B-doped layered hexagonal Al0.75Sc0.25N (8.33% of cation sites, layers held flat), in-plane lattice fixed to that of wurtzite (0001) at -3% biaxial strain, one Al32Sc12B4N48 special quasirandom structure by r²SCAN+rVV10 → effective coordination of Al atoms 3.3, mean bond length around Al 1.805 Å, effective coordination of B atoms 2.9, mean bond length around B 1.466 Å, effective coordination of Sc atoms 3.9, mean bond length around Sc 2.016 Å
α-cristobalite SiO2(101) with 4.9 single silanols per nm², Cl atom (in Cl3HHfLaO2; bonded to Hf and La) of the adsorbed product of the step La-O-H* + HfCl4 → La-O-HfCl3* + HCl (earlier: LaCp3 binds at O-H and loses Cp as CpH, then H2O replaces the grafted group's Cp with OH, releasing CpH (twice)), coverage 0.61 per nm² by HSE06 ΔSCF on r²SCAN+rVV10 geometries (remark: its lab check passed, but had no case like this; the product may have lower forms) → Cl 2p3/2 core-electron binding energy (CEBE) from the adsorbate-free substrate's vacuum level on a scale anchored to one measured line 204.88 eV
substitutional N at the O site in low-density amorphous InGaZnO4 (ρ = 4.75 g/cm³), former O site (originally 3 × Zn at 1.95/2.00/2.05 Å, 1 × In at 2.06 Å), EF at CB edge, vs. 1/2 N2 and 1/2 O2 by DD-PBE0 (remark: a learned potential made the glass; not checked against measurements, and a related check on crystals missed; a single hole may be bound too weakly; one site in one model) → formation energy at charge 0 4.97 eV
the reaction Si2H6* → SiH3SiH2* + H* on Ru(0001) precovered with 5.9 O per nm², 1.02 nm² cell by rev-vdW-DF2 (remark: this method missed its lab check on clean surfaces' barriers; an adsorbate has partly split) → ETS − E(separately adsorbed products) 0.03 eV